Calculated properties

compound	symmetry	system	functional	remark	total magnetic moment per cell [μB]	maximum local spin moment [μB]
monoclinic W₂Mo₃S₃Se₇	Cm, No. 8	Cl replacing S (Cl_S) (site 3 of 3), 1 of 6 replaced	PBEsol0	doubtful	0.500	0.289
HfZr2S5Se	P3m1	As substituting for Se, 1 in 4	HSE06 hybrid DFT	doubtful	0.000	0.000